Task: estimate the DFT-r2SCAN result for Al substituting for Ti at the coincidence interface of C54 TiSi2(001) with Si-terminated 3C-SiC(111) (one solute atom per 0.59 nm², matched at 3:7 surface cells, rotated by 10.7°, SiC strained by 1.6% and 1%, with a the shortest axis and c the longest) (remark: this method missed its lab check; an idealized interface, with no sites tried inside the SiC).
Answer: Rice-Wang change in the work of separation per solute atom (negative if embrittling) (solute on the TiSi2 fracture surface) -0.82 eV and change in the work of separation per area (solute on the TiSi2 fracture surface) -0.22 J/m²

Task: estimate the DFT-PBEsol result for Rh Σ5 (001) twist GB (fcc) with C (one solute atom per 0.72 nm²) (remark: only its sign in r2SCAN was checked against measurements).
Answer: Rice-Wang change in the work of separation per solute atom (negative if embrittling) (solute at its most stable site on either fracture surface) -0.97 eV

Task: estimate the RPBE result for Ru segregated at the Σ3 (112)[1-10] symmetric tilt grain boundary in fcc Cu (one solute atom per 0.63 nm²) (remark: only its sign in r2SCAN was checked against measurements).
Answer: Rice-Wang change in the work of separation per solute atom (negative if embrittling) (solute at its most stable site on either fracture surface) 0.05 eV

Q: What does RPBE give for F in an interstitial position at the (113) twin GB of C54 TiSi2 (one solute atom per 0.72 nm², with a the shortest axis and c the longest) (remark: not checked against measurements; the fracture surfaces are metastable)?
A: The Rice-Wang change in the work of separation per solute atom (negative if embrittling) (solute left where the cleavage finds it) is -1.89 eV.

Q: What does RPBE give for B substituting for Si at the coincidence interface of B20 CoSi(001) with Ta-terminated WC-type TaN(0001) (one solute atom per 1.54 nm², matched at 8:21 surface cells, rotated by 0°, TaN strained by -0.5% and -1.5%) (remark: the same calculation in r2SCAN missed its lab check; an idealized interface, with no sites tried inside the TaN; the interface was relaxed in a higher electronic state; the host has moments that may be an artifact; the conductor would break within itself first)?
A: The Rice-Wang change in the work of separation per solute atom (negative if embrittling) (solute on the CoSi fracture surface) is 1.06 eV.

Task: estimate the RPBE result for Cu-doped Σ7 (21-30)[0001] symmetric tilt grain boundary of hcp Ru (one solute atom per 0.61 nm²) (remark: only its sign in r2SCAN was checked against measurements; the host has moments that may be an artifact).
Answer: Rice-Wang change in the work of separation per solute atom (negative if embrittling) (solute left where the cleavage finds it) -0.72 eV

Q: What does DFT-r2SCAN give for Mn in place of Sc at the Σ = 3 (112) symmetric tilt grain boundary (tilt axis [1-10]) in L1_2 Al3Sc (one solute atom per 1.64 nm²) (remark: not checked against measurements; the host has moments that may be an artifact; the cut leaves faces that lie above the crystal's plain ones)?
A: The Rice-Wang change in the work of separation per solute atom (negative if embrittling) (solute at its most stable site on either fracture surface) is -0.46 eV, the change in the work of separation per area (solute at its most stable site on either fracture surface) is -0.05 J/m² and the free-surface segregation energy from a substitutional site in bulk Al3Sc (negative if bound) (solute at its most stable site on either fracture surface) is -1.29 eV.

Task: estimate the RPBE result for Bi at the coincidence interface of Cu(111) with Al-terminated α-Al2O3(0001) (one solute atom per 0.72 nm², matched at 13:4 surface cells, rotated by 13.9°, Al2O3 strained by -4.2% and -4.2%) (remark: the same calculation in r2SCAN missed its lab check; an idealized interface, with no sites tried inside the Al2O3; the cell's two interfaces act on each other across the thin layer; the fracture surfaces are metastable).
Answer: Rice-Wang change in the work of separation per solute atom (negative if embrittling) (solute on the Cu fracture surface) -1.46 eV

Task: estimate the DFT-r2SCAN result for the Cl_Co substitutional defect at the Σ11 (113) symmetric [1-10]-tilt grain boundary in fluorite CoSi2 (one solute atom per 0.94 nm²) (remark: not checked against measurements; the host has moments that may be an artifact; the fracture surfaces are metastable).
Answer: Rice-Wang change in the work of separation per solute atom (negative if embrittling) (solute at its most stable site on either fracture surface) -4.70 eV, change in the work of separation per area (solute at its most stable site on either fracture surface) -0.80 J/m² and free-surface segregation energy from a substitutional site in bulk CoSi2 (negative if bound) (solute at its most stable site on either fracture surface) -5.61 eV

Q: What does RPBE give for solute W at a Σ = 3 (110) twist boundary in BCC Mo (one solute atom per 0.84 nm²) (remark: only its sign in r2SCAN was checked against measurements)?
A: The Rice-Wang change in the work of separation per solute atom (negative if embrittling) (solute at its most stable site on either fracture surface) is 0.00 eV.

Q: What does RPBE give for interstitial O at the (110) twin boundary in MnP-type NiSi (one solute atom per 0.68 nm²) (remark: not checked against measurements; the fracture surfaces are metastable)?
A: The Rice-Wang change in the work of separation per solute atom (negative if embrittling) (solute at its most stable site on either fracture surface) is -2.22 eV.

Task: estimate the DFT-r2SCAN result for S occupying Si sites at the (211) twin boundary of C11b WSi2 (one solute atom per 0.85 nm²) (remark: not checked against measurements).
Answer: Rice-Wang change in the work of separation per solute atom (negative if embrittling) (solute at its most stable site on either fracture surface) -1.88 eV, change in the work of separation per area (solute at its most stable site on either fracture surface) -0.35 J/m² and free-surface segregation energy from a substitutional site in bulk WSi2 (negative if bound) (solute at its most stable site on either fracture surface) -3.28 eV

Q: What does DFT-r2SCAN give for Si substituting for Al at the Σ3 (112)[1-10] symmetric tilt grain boundary in CsCl-type RhAl (one solute atom per 0.87 nm²) (remark: not checked against measurements)?
A: The Rice-Wang change in the work of separation per solute atom (negative if embrittling) (solute at its most stable site on either fracture surface) is -0.64 eV, the change in the work of separation per area (solute at its most stable site on either fracture surface) is -0.12 J/m² and the free-surface segregation energy from a substitutional site in bulk RhAl (negative if bound) (solute at its most stable site on either fracture surface) is -1.00 eV.

Q: What does RPBE give for substitutional B on Si sites at the WSi2(110)/TiN(111) interface (tetragonal WSi2, Ti-terminated TiN) (one solute atom per 0.71 nm², matched at 4:9 surface cells, rotated by 0.2°, TiN strained by 1.2% and 0.4%) (remark: the same calculation in r2SCAN missed its lab check; an idealized interface, with no sites tried inside the TiN; the conductor would break within itself first)?
A: The Rice-Wang change in the work of separation per solute atom (negative if embrittling) (solute on the TiN fracture surface) is 1.22 eV.

Task: estimate the DFT-PBEsol result for Cl at the Rh(111)/TiN(001) coincidence interface (one solute atom per 1.00 nm², matched at 16:11 surface cells, rotated by 4.3°, TiN strained by 2.4% and -0.8%) (remark: the same calculation in r2SCAN missed its lab check; an idealized interface, with no sites tried inside the TiN).
Answer: Rice-Wang change in the work of separation per solute atom (negative if embrittling) (solute on the Rh fracture surface) -3.19 eV

Task: estimate the RPBE result for interfacial W in the Ir(111)/Ti-TiN(111) coincidence interface (Ti-terminated TiN) (one solute atom per 1.02 nm², matched at 16:13 surface cells, rotated by 13.9°, TiN strained by 0.8% and 0.8%) (remark: the same calculation in r2SCAN missed its lab check; an idealized interface, with no sites tried inside the TiN; the conductor would break within itself first).
Answer: Rice-Wang change in the work of separation per solute atom (negative if embrittling) (solute on the Ir fracture surface) -0.45 eV

Task: estimate the DFT-r2SCAN result for interstitial C at the coincidence interface of tetragonal MoSi2(110) with Ti(0001) (one solute atom per 0.71 nm², matched at 4:9 surface cells, rotated by 0.1°, Ti strained by 2.8% and 2.5%) (remark: this method missed its lab check; an idealized interface, with no sites tried inside the Ti; the conductor would break within itself first).
Answer: Rice-Wang change in the work of separation per solute atom (negative if embrittling) (solute on the MoSi2 fracture surface) 1.09 eV and change in the work of separation per area (solute on the MoSi2 fracture surface) 0.25 J/m²

Task: estimate the RPBE result for P solute atom at a CSL interface of Mo(110) and Ru(0001) (one solute atom per 1.05 nm², matched at 15:16 surface cells, rotated by 24.7°, Ru strained by 3% and 0.9%) (remark: the same calculation in r2SCAN missed its lab check; an idealized interface, with no sites tried inside the Ru).
Answer: Rice-Wang change in the work of separation per solute atom (negative if embrittling) (solute on the Ru fracture surface) -1.17 eV

Task: estimate the DFT-PBEsol result for substitutional S at the Ni site of the Σ5 (210)[001] symmetric tilt grain boundary in CsCl-type NiAl (one solute atom per 0.73 nm²) (remark: not checked against measurements).
Answer: Rice-Wang change in the work of separation per solute atom (negative if embrittling) (solute at its most stable site on either fracture surface) -2.90 eV

Task: estimate the DFT-PBEsol result for Cl at the coincidence interface of Cu(111) with β-Si3N4(0001) (one solute atom per 0.50 nm², matched at 9:1 surface cells, rotated by 0°, Si3N4 strained by -0.3% and -0.3%) (remark: the same calculation in r2SCAN missed its lab check; an idealized interface, with no sites tried inside the Si3N4; the conductor would break within itself first; the fracture surfaces are metastable).
Answer: Rice-Wang change in the work of separation per solute atom (negative if embrittling) (solute on the Cu fracture surface) -2.83 eV

Task: estimate the RPBE result for H at the coincidence interface of Ir(111) with N-terminated WC-type TaN(0001) (one solute atom per 1.02 nm², matched at 16:13 surface cells, rotated by 13.9°, TaN strained by 2.7% and 2.7%) (remark: the same calculation in r2SCAN missed its lab check; an idealized interface, with no sites tried inside the TaN; the fracture surfaces are metastable).
Answer: Rice-Wang change in the work of separation per solute atom (negative if embrittling) (solute on the Ir fracture surface) -0.60 eV

Task: estimate the DFT-PBEsol result for P substituting for Si at the coherent interface of C54 TiSi2(001) with O-terminated α-quartz SiO2(0001) (one solute atom per 0.59 nm², matched at 1:1 surface cells, rotated by 0.1°, SiO2 strained by -2.9% and -3.4%, with a the shortest axis and c the longest) (remark: the same calculation in r2SCAN missed its lab check; an idealized interface, with no sites tried inside the SiO2; the conductor would break within itself first; the fracture surfaces are metastable; the bare oxygen-rich face may have a lower form).
Answer: Rice-Wang change in the work of separation per solute atom (negative if embrittling) (solute on the TiSi2 fracture surface) -0.27 eV

Q: What does RPBE give for N interstitial at the Σ5 (210)[001] symmetric tilt grain boundary in CsCl-type RuAl (one solute atom per 1.19 nm²) (remark: not checked against measurements)?
A: The Rice-Wang change in the work of separation per solute atom (negative if embrittling) (solute at its most stable site on either fracture surface) is -1.29 eV.

Task: estimate the DFT-PBEsol result for Mo segregated to the coincidence interface between Ru(0001) and Ta-terminated TaN(0001) in the WC structure (one solute atom per 1.01 nm², matched at 16:13 surface cells, rotated by 13.9°, TaN strained by 2.2% and 2.2%) (remark: the same calculation in r2SCAN missed its lab check; an idealized interface, with no sites tried inside the TaN; the conductor would break within itself first).
Answer: Rice-Wang change in the work of separation per solute atom (negative if embrittling) (solute on the TaN fracture surface) 1.36 eV